formula & functional & remark & work of cleaving the perfect crystal on the boundary's planes [J/m²] \\
\hline
Σ5 (110)/(7-10)[001] asymmetric tilt grain boundary in bcc Fe & r²SCAN & not checked against measurements & 4.94 \\